[r2SCAN on HSE06 geometries] wurtzite AlN (space group P63mc), Ge on Al's site next to Si on Al's site, charge -1, spin 1/2, about Cs symmetry, nucleus: Al with 4 N at 1.87 to 1.90 Å, 5.12 Å from the atom with the most spin, mean of 2 alike (remark: this charge is never the stable one; the isotropic part lacks core polarization): isotropic hyperfine parameter a for ²⁷Al = 19.2 MHz, axial part b of the aluminum-27 hyperfine interaction (A∥ = A_iso + 2b) = 1.16 MHz